Computed values

With r2SCAN meta-GGA, we obtain for Pd3TiSr2Sb4 (P-4m2) a Ti quadrupolar coupling constant CQ (absolute value) of 1.34 MHz and a max. NQR freq. (Ti) of 0.286 MHz.

Calculations on BaRh12B6 (R-3m) with r2SCAN meta-GGA yield a B quadrupolar coupling constant CQ (absolute value) of 0.528 MHz and a max. NQR freq. (B) of 0.284 MHz.

Calculations on ScLa3K4S8 (R-3m) with r2SCAN+rVV10 yield a Sc quadrupolar coupling constant CQ (absolute value) of 2.31 MHz and a max. NQR freq. (Sc) of 0.495 MHz.

Calculations on Ga2V3Ti3 (R32) with r2SCAN meta-GGA yield a V quadrupolar coupling constant CQ (absolute value) of 4.55 MHz, a max. NQR freq. (V) of 0.962 MHz, a principal component of the electric field gradient at the gallium site of -0.94 ×10²¹ V/m², a gallium electric field gradient (EFG) asymmetry parameter of 0.00, a Ga quadrupolar coupling constant CQ (absolute value) of 3.89 MHz and a max. NQR freq. (Ga) of 1.95 MHz.

Calculations on MgCaSe2 (Cmcm) with r2SCAN+rVV10 yield a Mg quadrupolar coupling constant CQ (absolute value) of 6.57 MHz and a max. NQR freq. (Mg) of 1.97 MHz.

Calculations on Pt2NiGe (I4/mcm) with r2SCAN meta-GGA yield a Ge quadrupolar coupling constant CQ (absolute value) of 14.7 MHz and a max. NQR freq. (Ge) of 2.45 MHz.

With r2SCAN+rVV10, we obtain for TiAlLa3Se7 (P63) an Al quadrupolar coupling constant CQ (absolute value) of 0.754 MHz, a max. NQR freq. (Al) of 0.223 MHz, a principal component of the electric field gradient at the titanium site of -2.79 ×10²¹ V/m², a titanium electric field gradient (EFG) asymmetry parameter of 0.26, a Ti quadrupolar coupling constant CQ (absolute value) of 16.7 MHz and a max. NQR freq. (Ti) of 3.55 MHz.

Calculations on Ga4ZnRh (I4/mcm) with r2SCAN meta-GGA yield a Ga quadrupolar coupling constant CQ (absolute value) of 19.3 MHz and a max. NQR freq. (Ga) of 10.6 MHz.

Calculations on Zn17MnSc (R3m) with r2SCAN meta-GGA yield a Mn quadrupolar coupling constant CQ (absolute value) of 20.4 MHz and a max. NQR freq. (Mn) of 6.11 MHz.

With r2SCAN+rVV10, we obtain for RbSbBr6 (C2/c) a Sb quadrupolar coupling constant CQ (absolute value) of 24.8 MHz and a max. NQR freq. (Sb) of 7.27 MHz.

Calculations on LaCu2In2 (C2/m) with r2SCAN meta-GGA yield a Cu quadrupolar coupling constant CQ (absolute value) of 22.1 MHz, a max. NQR freq. (Cu) of 11.2 MHz, a principal component of the electric field gradient at the indium site of -14.6 ×10²¹ V/m², an indium electric field gradient (EFG) asymmetry parameter of 0.39, an In quadrupolar coupling constant CQ (absolute value) of 273 MHz and a max. NQR freq. (In) of 45.0 MHz.

Calculations on lithium sodalite (Al3Li4Si3O12Cl) with r2SCAN meta-GGA yield an O quadrupolar coupling constant CQ (absolute value) of 3.29 MHz, a max. NQR freq. (O) of 0.913 MHz and a principal component of the electric field gradient at the chlorine site of 0.00 ×10²¹ V/m².